With r2SCAN + defect scattering theory, we obtain for the rearranged defect that started as H on the Al site in Cu-Al compound CuAl in C2/m, no. 12 (started at Al 4i, first neighbor Cu at 2.50 Å, monoclinic angle 125°) (remark: not checked against measurements; a host atom left its site as it relaxed) a Tr(Δρ_0)/(3c) (c → 0) of 7.28 μΩ cm per at.%, a Δρ_0,a/c in the dilute limit of 7.34 μΩ cm per at.%, a dilute-limit defect resistivity per at.% for current along b of 8.24 μΩ cm per at.% and a c-axis residual resistivity per atomic percent in the dilute limit of 5.68 μΩ cm per at.%. Calculations on C at a vacancy of Pt near Pt on Al's site in Pt-Al compound Pt2Al3 in P-3m1, no. 164 (substituting one 2d Al atom) with r2SCAN + defect scattering theory (remark: not checked against measurements; less reliable, as a host atom has left its site) yield a Tr(Δρ_0)/(3c) (c → 0) of 58.5 μΩ cm per at.%, a Δρ_0,a/c in the dilute limit of 41.0 μΩ cm per at.% and a c-axis residual resistivity per atomic percent in the dilute limit of 93.6 μΩ cm per at.%.